compound  symmetry  case  theory  remark  result
Gd₃CuO₆  P1̄  -  PBEsol, harmonic  -  lowest Γ-point optical phonon frequency (PBEsol, negative if imaginary) 70 cm⁻¹; highest Γ-point phonon frequency without LO-TO splitting (PBEsol) 624 cm⁻¹; lowest cell-doubling zone-boundary phonon frequency from PBEsol (imaginary frequencies given as negative) -37 cm⁻¹; PBEsol minimum phonon frequency ω_min (negative if imaginary, otherwise set to 0) -37 cm⁻¹; PBEsol highest phonon frequency ω_max 645 cm⁻¹
La₂BiN  P4/nmm  -  PBEsol, harmonic  -  lowest Γ-point optical phonon frequency (PBEsol, negative if imaginary) 12 cm⁻¹; highest Γ-point phonon frequency without LO-TO splitting (PBEsol) 477 cm⁻¹; lowest cell-doubling zone-boundary phonon frequency from PBEsol (imaginary frequencies given as negative) -27 cm⁻¹; PBEsol minimum phonon frequency ω_min (negative if imaginary, otherwise set to 0) -27 cm⁻¹; PBEsol highest phonon frequency ω_max 503 cm⁻¹
BaAu₃Si  P4/nmm  -  PBEsol, harmonic  -  lowest Γ-point optical phonon frequency (PBEsol, negative if imaginary) 13 cm⁻¹; highest Γ-point phonon frequency without LO-TO splitting (PBEsol) 317 cm⁻¹; lowest cell-doubling zone-boundary phonon frequency from PBEsol (imaginary frequencies given as negative) -22 cm⁻¹; PBEsol minimum phonon frequency ω_min (negative if imaginary, otherwise set to 0) -22 cm⁻¹; PBEsol highest phonon frequency ω_max 321 cm⁻¹
Cs2N2F  C2/m  -  PBEsol, harmonic  -  lowest Γ-point optical phonon frequency (PBEsol, negative if imaginary) 48 cm⁻¹; highest Γ-point phonon frequency without LO-TO splitting (PBEsol) 1915 cm⁻¹; lowest cell-doubling zone-boundary phonon frequency from PBEsol (imaginary frequencies given as negative) 26 cm⁻¹; PBEsol highest phonon frequency ω_max 1915 cm⁻¹
PbPtTe  P2₁3  element: Te  PBEsol, harmonic  -  lowest Γ-point optical phonon frequency (PBEsol, negative if imaginary) 54 cm⁻¹; highest Γ-point phonon frequency without LO-TO splitting (PBEsol) 167 cm⁻¹; lowest cell-doubling zone-boundary phonon frequency from PBEsol (imaginary frequencies given as negative) 39 cm⁻¹; PBEsol minimum phonon frequency ω_min (negative if imaginary, otherwise set to 0) 0 cm⁻¹; PBEsol highest phonon frequency ω_max 167 cm⁻¹; mean vibrational frequency calculated with the PBEsol functional 109 cm⁻¹
ZrMoP  P4/nmm  -  PBEsol, harmonic  -  lowest Γ-point optical phonon frequency (PBEsol, negative if imaginary) 72 cm⁻¹; highest Γ-point phonon frequency without LO-TO splitting (PBEsol) 401 cm⁻¹; lowest cell-doubling zone-boundary phonon frequency from PBEsol (imaginary frequencies given as negative) 25 cm⁻¹; PBEsol minimum phonon frequency ω_min (negative if imaginary, otherwise set to 0) 0 cm⁻¹; PBEsol highest phonon frequency ω_max 412 cm⁻¹; mean vibrational frequency calculated with the PBEsol functional 222 cm⁻¹
Ho₃Fe₄Ge₄  Immm  -  PBEsol, harmonic  -  lowest Γ-point optical phonon frequency (PBEsol, negative if imaginary) 30 cm⁻¹; highest Γ-point phonon frequency without LO-TO splitting (PBEsol) 279 cm⁻¹; lowest cell-doubling zone-boundary phonon frequency from PBEsol (imaginary frequencies given as negative) 26 cm⁻¹; PBEsol minimum phonon frequency ω_min (negative if imaginary, otherwise set to 0) 0 cm⁻¹; PBEsol highest phonon frequency ω_max 301 cm⁻¹; mean vibrational frequency calculated with the PBEsol functional 163 cm⁻¹
antiperovskite Nd₃InC  -  -  PBEsol, harmonic  -  lowest Γ-point optical phonon frequency (PBEsol, negative if imaginary) 39 cm⁻¹; highest Γ-point phonon frequency without LO-TO splitting (PBEsol) 155 cm⁻¹; lowest cell-doubling zone-boundary phonon frequency from PBEsol (imaginary frequencies given as negative) 24 cm⁻¹; PBEsol minimum phonon frequency ω_min (negative if imaginary, otherwise set to 0) 0 cm⁻¹; PBEsol highest phonon frequency ω_max 448 cm⁻¹; mean vibrational frequency calculated with the PBEsol functional 144 cm⁻¹
Sc₂Au  Pnma  element: Au  PBEsol, harmonic  -  lowest Γ-point optical phonon frequency (PBEsol, negative if imaginary) 60 cm⁻¹; highest Γ-point phonon frequency without LO-TO splitting (PBEsol) 254 cm⁻¹; lowest cell-doubling zone-boundary phonon frequency from PBEsol (imaginary frequencies given as negative) 33 cm⁻¹; PBEsol minimum phonon frequency ω_min (negative if imaginary, otherwise set to 0) 0 cm⁻¹; PBEsol highest phonon frequency ω_max 257 cm⁻¹; mean vibrational frequency calculated with the PBEsol functional 152 cm⁻¹
Zn₂In₂O₅  R3m  -  PBEsol, harmonic  -  lowest Γ-point optical phonon frequency (PBEsol, negative if imaginary) 59 cm⁻¹; highest Γ-point phonon frequency without LO-TO splitting (PBEsol) 679 cm⁻¹; lowest cell-doubling zone-boundary phonon frequency from PBEsol (imaginary frequencies given as negative) -74 cm⁻¹; PBEsol minimum phonon frequency ω_min (negative if imaginary, otherwise set to 0) -74 cm⁻¹; PBEsol highest phonon frequency ω_max 722 cm⁻¹
MnNi₅As  P4/mmm  -  PBEsol, harmonic  -  lowest Γ-point optical phonon frequency (PBEsol, negative if imaginary) 154 cm⁻¹; highest Γ-point phonon frequency without LO-TO splitting (PBEsol) 307 cm⁻¹; lowest cell-doubling zone-boundary phonon frequency from PBEsol (imaginary frequencies given as negative) 81 cm⁻¹; PBEsol minimum phonon frequency ω_min (negative if imaginary, otherwise set to 0) 0 cm⁻¹; PBEsol highest phonon frequency ω_max 347 cm⁻¹; mean vibrational frequency calculated with the PBEsol functional 204 cm⁻¹
BaAu₂  P6/mmm  element: Ba  PBEsol, harmonic  -  lowest Γ-point optical phonon frequency (PBEsol, negative if imaginary) 45 cm⁻¹; highest Γ-point phonon frequency without LO-TO splitting (PBEsol) 113 cm⁻¹; lowest cell-doubling zone-boundary phonon frequency from PBEsol (imaginary frequencies given as negative) 16 cm⁻¹; PBEsol minimum phonon frequency ω_min (negative if imaginary, otherwise set to 0) 0 cm⁻¹; PBEsol highest phonon frequency ω_max 127 cm⁻¹; mean vibrational frequency calculated with the PBEsol functional 72 cm⁻¹
ilmenite-type CuVO₃  R3̄  -  PBEsol, harmonic  -  lowest Γ-point optical phonon frequency (PBEsol, negative if imaginary) 123 cm⁻¹; highest Γ-point phonon frequency without LO-TO splitting (PBEsol) 693 cm⁻¹; lowest cell-doubling zone-boundary phonon frequency from PBEsol (imaginary frequencies given as negative) 51 cm⁻¹; PBEsol minimum phonon frequency ω_min (negative if imaginary, otherwise set to 0) 0 cm⁻¹; PBEsol highest phonon frequency ω_max 716 cm⁻¹; mean vibrational frequency calculated with the PBEsol functional 347 cm⁻¹
stannite Cu₂CdSnS₄  I4̄2m  element: Sn  PBEsol, harmonic  -  lowest Γ-point optical phonon frequency (PBEsol, negative if imaginary) 60 cm⁻¹; highest Γ-point phonon frequency without LO-TO splitting (PBEsol) 339 cm⁻¹; lowest cell-doubling zone-boundary phonon frequency from PBEsol (imaginary frequencies given as negative) 45 cm⁻¹; PBEsol minimum phonon frequency ω_min (negative if imaginary, otherwise set to 0) 0 cm⁻¹; PBEsol highest phonon frequency ω_max 347 cm⁻¹; mean vibrational frequency calculated with the PBEsol functional 188 cm⁻¹
CeCoAl₄Si₂  P4/mmm  -  PBEsol, harmonic  -  lowest Γ-point optical phonon frequency (PBEsol, negative if imaginary) 94 cm⁻¹; highest Γ-point phonon frequency without LO-TO splitting (PBEsol) 501 cm⁻¹; lowest cell-doubling zone-boundary phonon frequency from PBEsol (imaginary frequencies given as negative) 64 cm⁻¹; PBEsol minimum phonon frequency ω_min (negative if imaginary, otherwise set to 0) 0 cm⁻¹; PBEsol highest phonon frequency ω_max 501 cm⁻¹; mean vibrational frequency calculated with the PBEsol functional 250 cm⁻¹
NaPt₃Ga₂  P6/mmm  element: Na  PBEsol, harmonic  -  lowest Γ-point optical phonon frequency (PBEsol, negative if imaginary) 41 cm⁻¹; highest Γ-point phonon frequency without LO-TO splitting (PBEsol) 262 cm⁻¹; lowest cell-doubling zone-boundary phonon frequency from PBEsol (imaginary frequencies given as negative) 25 cm⁻¹; PBEsol minimum phonon frequency ω_min (negative if imaginary, otherwise set to 0) 0 cm⁻¹; PBEsol highest phonon frequency ω_max 286 cm⁻¹; mean vibrational frequency calculated with the PBEsol functional 131 cm⁻¹
ordered Sc₀.₅Ga₀.₅N  Pna2₁  -  PBEsol, harmonic  -  lowest Γ-point optical phonon frequency (PBEsol, negative if imaginary) 126 cm⁻¹; highest Γ-point phonon frequency without LO-TO splitting (PBEsol) 664 cm⁻¹; lowest cell-doubling zone-boundary phonon frequency from PBEsol (imaginary frequencies given as negative) 83 cm⁻¹; PBEsol minimum phonon frequency ω_min (negative if imaginary, otherwise set to 0) 0 cm⁻¹; PBEsol highest phonon frequency ω_max 732 cm⁻¹; mean vibrational frequency calculated with the PBEsol functional 385 cm⁻¹
Tl₆WO₁₂  R3̄  -  PBEsol, harmonic  -  lowest Γ-point optical phonon frequency (PBEsol, negative if imaginary) -29 cm⁻¹; highest Γ-point phonon frequency without LO-TO splitting (PBEsol) 778 cm⁻¹; lowest cell-doubling zone-boundary phonon frequency from PBEsol (imaginary frequencies given as negative) -50 cm⁻¹; PBEsol minimum phonon frequency ω_min (negative if imaginary, otherwise set to 0) -50 cm⁻¹; PBEsol highest phonon frequency ω_max 781 cm⁻¹
Mn₂Fe₃Al₄  P3̄m1  -  PBEsol, harmonic  relaxed again to a volume 9% smaller than its try's  lowest Γ-point optical phonon frequency (PBEsol, negative if imaginary) 136 cm⁻¹; highest Γ-point phonon frequency without LO-TO splitting (PBEsol) 391 cm⁻¹; lowest cell-doubling zone-boundary phonon frequency from PBEsol (imaginary frequencies given as negative) 60 cm⁻¹; PBEsol minimum phonon frequency ω_min (negative if imaginary, otherwise set to 0) 0 cm⁻¹; PBEsol highest phonon frequency ω_max 414 cm⁻¹; mean vibrational frequency calculated with the PBEsol functional 251 cm⁻¹